First-principles data

| Crystal | Symmetry | System | Method | Result |
|---|---|---|---|---|
| rhombohedral CH3NH3Na2InSi(BF4)2F6 | R3m | gap: G0W0 | the Bethe-Salpeter equation (on r²SCAN's bands) | BSE binding energy of the lowest singlet exciton 1.997 eV; energy of the first bright exciton relative to the lowest singlet exciton 0.000 meV; offset above S_1 of the lowest singlet exciton that is not optically dark 0.000 meV; total oscillator strength f_tot of the first bright exciton 4.24 per nm³; f_osc (first bright exciton, optimal polarization) 6.4 per nm³; ΔE_ST 2161.8 meV |
| orthorhombic BPH4 | P212121 | - | the Bethe-Salpeter equation (on r²SCAN's bands) | BSE binding energy of the lowest singlet exciton 1.368 eV; ΔE_ST 361.1 meV; f_osc (first bright exciton, optimal polarization) 1.6 per nm³; total oscillator strength f_tot of the first bright exciton 0.55 per nm³; offset above S_1 of the lowest singlet exciton that is not optically dark 3 meV; energy of the first bright exciton relative to the lowest singlet exciton 166 meV |
| orthorhombic barium niobium vanadium oxide (BaNbVO6) | Pmc21 | - | the Bethe-Salpeter equation (on r²SCAN's bands) | BSE binding energy of the lowest singlet exciton 0.971 eV; energy of the first bright exciton relative to the lowest singlet exciton 11 meV; offset above S_1 of the lowest singlet exciton that is not optically dark 11 meV; total oscillator strength f_tot of the first bright exciton 1.87 per nm³; f_osc (first bright exciton, optimal polarization) 5.6 per nm³; ΔE_ST 261.6 meV |
| tetragonal MoOF4 (molybdenum oxytetrafluoride) | P4/n | gap: G0W0 | the Bethe-Salpeter equation (on r²SCAN's bands) | BSE binding energy of the lowest singlet exciton 3.456 eV; energy of the first bright exciton relative to the lowest singlet exciton 981 meV; offset above S_1 of the lowest singlet exciton that is not optically dark 0.000 meV; total oscillator strength f_tot of the first bright exciton 0.30 per nm³; f_osc (first bright exciton, optimal polarization) 0.4 per nm³; ΔE_ST 312.4 meV |
| monoclinic CuLi3O2F2 | C2/m | - | the Bethe-Salpeter equation (on r²SCAN's bands) | BSE binding energy of the lowest singlet exciton 1.736 eV; ΔE_ST 578.4 meV; f_osc (first bright exciton, optimal polarization) 0.4 per nm³; total oscillator strength f_tot of the first bright exciton 0.13 per nm³; offset above S_1 of the lowest singlet exciton that is not optically dark 1012 meV; energy of the first bright exciton relative to the lowest singlet exciton 1072 meV |
| LiSbO2 | P21/c | gap: G0W0 | the Bethe-Salpeter equation (on r²SCAN's bands) | BSE binding energy of the lowest singlet exciton 0.533 eV; energy of the first bright exciton relative to the lowest singlet exciton 0.000 meV; offset above S_1 of the lowest singlet exciton that is not optically dark 0.000 meV; total oscillator strength f_tot of the first bright exciton 2.77 per nm³; f_osc (first bright exciton, optimal polarization) 8.3 per nm³; ΔE_ST 385.4 meV |
| trigonal Ba2RuC18H18Cl6 | P-3 | - | the Bethe-Salpeter equation (on r²SCAN's bands) | BSE binding energy of the lowest singlet exciton 2.575 eV; offset above S_1 of the lowest singlet exciton that is not optically dark 2001 meV; ΔE_ST 514.1 meV |
| tetragonal K2N4O3 | P-421m | - | the Bethe-Salpeter equation (on r²SCAN's bands) | BSE binding energy of the lowest singlet exciton 3.079 eV; offset above S_1 of the lowest singlet exciton that is not optically dark 2443 meV; ΔE_ST 407.1 meV |
| hexagonal Na3Ca4P3O15Te | P63 | - | the Bethe-Salpeter equation (on r²SCAN's bands) | BSE binding energy of the lowest singlet exciton 1.468 eV; ΔE_ST 901.3 meV; f_osc (first bright exciton, optimal polarization) 0.2 per nm³; total oscillator strength f_tot of the first bright exciton 0.13 per nm³; offset above S_1 of the lowest singlet exciton that is not optically dark 0.000 meV; energy of the first bright exciton relative to the lowest singlet exciton 0.000 meV |
| K3Lu(AsO4)2 | P-3m1 | - | the Bethe-Salpeter equation (on r²SCAN's bands) | BSE binding energy of the lowest singlet exciton 1.294 eV; ΔE_ST 450.0 meV; f_osc (first bright exciton, optimal polarization) 1.1 per nm³; total oscillator strength f_tot of the first bright exciton 0.71 per nm³; offset above S_1 of the lowest singlet exciton that is not optically dark 0.000 meV; energy of the first bright exciton relative to the lowest singlet exciton 0.000 meV |
| orthorhombic ScOBr (scandium oxybromide) | Pmmn | - | the Bethe-Salpeter equation (on r²SCAN's bands) | BSE binding energy of the lowest singlet exciton 0.737 eV; energy of the first bright exciton relative to the lowest singlet exciton 4 meV; offset above S_1 of the lowest singlet exciton that is not optically dark 4 meV; total oscillator strength f_tot of the first bright exciton 2.45 per nm³; f_osc (first bright exciton, optimal polarization) 7.3 per nm³; ΔE_ST 103.7 meV |
| CaMg(O2)2 | R-3 | gap: G0W0 | the Bethe-Salpeter equation (on r²SCAN's bands) | BSE binding energy of the lowest singlet exciton 2.397 eV; energy of the first bright exciton relative to the lowest singlet exciton 1646 meV; offset above S_1 of the lowest singlet exciton that is not optically dark 17 meV; total oscillator strength f_tot of the first bright exciton 0.40 per nm³; f_osc (first bright exciton, optimal polarization) 0.6 per nm³; ΔE_ST 1093.5 meV |
| orthorhombic SiO4Se | Pna21 | - | the Bethe-Salpeter equation (on r²SCAN's bands) | BSE binding energy of the lowest singlet exciton 2.434 eV; ΔE_ST 675.2 meV; f_osc (first bright exciton, optimal polarization) 1.9 per nm³; total oscillator strength f_tot of the first bright exciton 0.65 per nm³; offset above S_1 of the lowest singlet exciton that is not optically dark 0.000 meV; energy of the first bright exciton relative to the lowest singlet exciton 0.000 meV |
| Cs2S2O6 | P63mc | - | the Bethe-Salpeter equation (on r²SCAN's bands) | BSE binding energy of the lowest singlet exciton 2.174 eV; energy of the first bright exciton relative to the lowest singlet exciton 700 meV; offset above S_1 of the lowest singlet exciton that is not optically dark 700 meV; total oscillator strength f_tot of the first bright exciton 3.29 per nm³; f_osc (first bright exciton, optimal polarization) 9.9 per nm³; ΔE_ST 985.1 meV |
| BaCuAuO4 | C2/m | - | the Bethe-Salpeter equation (on r²SCAN's bands) | BSE binding energy of the lowest singlet exciton 1.544 eV; energy of the first bright exciton relative to the lowest singlet exciton 1075 meV; offset above S_1 of the lowest singlet exciton that is not optically dark 612 meV; total oscillator strength f_tot of the first bright exciton 0.32 per nm³; f_osc (first bright exciton, optimal polarization) 1.0 per nm³; ΔE_ST 572.4 meV |
| tetragonal AlGaMgSiN4 | I-4 | - | the Bethe-Salpeter equation (on r²SCAN's bands) | BSE binding energy of the lowest singlet exciton 0.213 eV; energy of the first bright exciton relative to the lowest singlet exciton 203 meV; offset above S_1 of the lowest singlet exciton that is not optically dark 203 meV; ΔE_ST 19.3 meV |
| orthorhombic MgSeO3 (magnesium selenite) | Pnma | - | the Bethe-Salpeter equation (on r²SCAN's bands) | BSE binding energy of the lowest singlet exciton 1.121 eV; energy of the first bright exciton relative to the lowest singlet exciton 135 meV; offset above S_1 of the lowest singlet exciton that is not optically dark 135 meV; total oscillator strength f_tot of the first bright exciton 2.07 per nm³; f_osc (first bright exciton, optimal polarization) 6.2 per nm³; ΔE_ST 838.7 meV |